| Compound | Symmetry | Case | Method | Displacement of Nb from the lattice site [Å] |
|---|---|---|---|---|
| alpha-Al2O3 | R-3c | Nb on Al's site, charge +2 | r²SCAN | 0.06 |
| MgO | Fm-3m | Nb on Mg's site, charge +3 | r²SCAN | 0.00 |